Crystal, Space group, System, Method, Remark, Energy relative to the Fm-3m order [meV/atom]
LiAg2Sn, P4/mmm, -, LDA, doubtful: it includes the strain energy of another functional's geometry, 37.69
Cs2YAgCl6, P4/mmm, P4/mmm order with 67% unlike pairs, PET-OMat-S+D3(BJ) (machine-learned potential), -, 27.83
strontium titanium tin oxide Sr2TiSnO6, "P4/mmm, no. 123", "ordering with P4/mmm symmetry, 33% of pairs unlike", rigid-ion Morse (force field), -, 8.387
Sr2ZrTiO6, P4/mmm, P4/mmm order with 33% unlike pairs, WC, doubtful: it includes the strain energy of another functional's geometry, 19.89
Sr2HfTiO6, P4/mmm, P4/mmm order with 33% unlike pairs, PET-OMat-S (machine-learned potential), -, 10.21
Ca2TiSiO6, "P4/mmm, no. 123", "ordering with P4/mmm symmetry, 33% of pairs unlike", RPBE, doubtful: it includes the strain energy of another functional's geometry, 51.17
strontium lead titanium oxide SrPbTi2O6, "P4/mmm, no. 123", "ordering with P4/mmm symmetry, 67% of pairs unlike", HSE06, doubtful: it includes the strain energy of another functional's geometry, 1.001
barium tin lead oxide Ba2SnPbO6, "P4/mmm, no. 123", "ordering with P4/mmm symmetry, 67% of pairs unlike", r2SCAN, -, 3.710